First-principles data

PBE+D3(BJ) predicts that HgClI (P-4m2) has a lowest optical phonon at the zone centre (negative if imaginary) of 10.95 cm⁻¹.
EAM (force field) predicts that trigonal TaW<sub>2</sub> (P-3m1) has a lowest optical phonon at the zone centre (negative if imaginary) of 112.4 cm⁻¹.
DFT (LDA) predicts that B2 MgSc (Pm-3m) (+2% uniaxial strain along [110], other dimensions held) has a lowest optical phonon at the zone centre (negative if imaginary) of 262.0 cm⁻¹.
MACE-MPA-0 (machine-learned potential) predicts that tetragonal ScZnRbN<sub>2</sub> (P-4m2) has a lowest optical phonon at the zone centre (negative if imaginary) of 46.75 cm⁻¹.
SevenNet-l3i5 (machine-learned potential) predicts that rhombohedral Zr<sub>2</sub>NO (R-3m) has a lowest optical phonon at the zone centre (negative if imaginary) of 147.3 cm⁻¹.
DFT (PBEsol) predicts that a nanosheet of SnZrS<sub>4</sub> (uniaxial strain ε<sub>yy</sub> = +2.4%, y in-plane and ⊥ shortest lattice vector) has a lowest optical phonon at the zone centre (negative if imaginary) of 26.71 cm⁻¹.
PET-MAD-S 1.6+D3(BJ) (machine-learned potential) predicts that monoclinic Co<sub>2</sub>GeSi (P2<sub>1</sub>) (under uniaxial strain of -1.2% in the [001] direction) has a lowest optical phonon at the zone centre (negative if imaginary) of 123.3 cm⁻¹.
WC gives AlIn3As4 (P-43m) a lowest optical phonon at the zone centre (negative if imaginary) of 47.28 cm⁻¹.
SevenNet-l3i5 (machine-learned potential) gives HfZr (P-6m2) (+1% biaxial strain in the (0001) plane) a lowest optical phonon at the zone centre (negative if imaginary) of 67.89 cm⁻¹.
MACE-MPA-0 (machine-learned potential) gives BaPbSn2O6 (Pmm2) a lowest optical phonon at the zone centre (negative if imaginary) of 43.85 cm⁻¹.
DFT (PBEsol) gives trigonal ZnCd<sub>2</sub>MgS<sub>4</sub> (P3m1) a lowest optical phonon at the zone centre (negative if imaginary) of 33.02 cm⁻¹, a mean electronic relative permittivity of 5.566 and a long-wavelength refractive index (mean over directions) of 2.359.
PET-MAD-S 1.6+D3(BJ) (machine-learned potential) predicts that BaBiS2F (P4/nmm) has a lowest optical phonon at the zone centre (negative if imaginary) of -98.52 cm⁻¹.
DFT (PBE) predicts that NaCl-type BaSe (+2.4% biaxial (001) strain at constant perpendicular cell length) has a lowest optical phonon at the zone centre (negative if imaginary) of 81.22 cm⁻¹.
EAM (force field) predicts that cubic Ni<sub>3</sub>Ti (Pm-3m) (fixed FeNi<sub>3</sub> cell) has a lowest optical phonon at the zone centre (negative if imaginary) of 213.7 cm⁻¹.
DFT (PBEsol) predicts that trigonal Sr<sub>3</sub>In<sub>3</sub>Si<sub>2</sub>TaO<sub>14</sub> (P321) has a lowest optical phonon at the zone centre (negative if imaginary) of -88.65 cm⁻¹.
PBE+D4 predicts that tetragonal GaInN<sub>2</sub> (P-4m2) (under biaxial strain of +0.5% in the (001) plane) has a lowest optical phonon at the zone centre (negative if imaginary) of 145.1 cm⁻¹.
DFT (PBE) predicts that hexagonal TaP (P-6m2) (under biaxial strain of +2.4% in the (0001) plane) has a lowest optical phonon at the zone centre (negative if imaginary) of 320.6 cm⁻¹.
SevenNet-0 (machine-learned potential) predicts that CaOsO2Se (P4/mmm) has a lowest optical phonon at the zone centre (negative if imaginary) of -193.8 cm⁻¹.
MACE-MPA-0+D3(BJ) (machine-learned potential) gives SnZnO2 (P21/m) a lowest optical phonon at the zone centre (negative if imaginary) of 61.65 cm⁻¹.
SevenNet-0 (machine-learned potential) gives rhombohedral AlGa<sub>2</sub>InO<sub>6</sub> (R3) a lowest optical phonon at the zone centre (negative if imaginary) of 140.8 cm⁻¹.
PET-OMat-S (machine-learned potential) gives orthorhombic InNi<sub>2</sub>Sb (Immm) (pressure: 6 GPa) a lowest optical phonon at the zone centre (negative if imaginary) of 85.26 cm⁻¹.
DFT (PBEsol) predicts that tetragonal AlSc<sub>2</sub>N<sub>3</sub> (I4/mmm) has a lowest optical phonon at the zone centre (negative if imaginary) of 133.6 cm⁻¹.
DFT (PBEsol) predicts that tetragonal PdCoMn<sub>2</sub> (P4/mmm) has a lowest optical phonon at the zone centre (negative if imaginary) of 161.3 cm⁻¹.
DFT (r2SCAN) predicts that tetragonal SnInTe<sub>2</sub> (P4/mmm) (under biaxial strain of -1% in the (001) plane) has a lowest optical phonon at the zone centre (negative if imaginary) of 22.83 cm⁻¹.